compound & system & functional & remark & activation energy for defect diffusion (charge +1, 100–400 °C) [eV] & log10 D0 (cm²/s), q = +1, 100–400 °C \\
\hline
H interstitial in amorphous InGaZnO₄ & model 5 (168 atoms/cell) & HSE06 + transition-state theory with r2SCAN prefactors & a learned potential made the glass; the activation energy is too high, to judge by measurements & 1.15 & -2.1 \\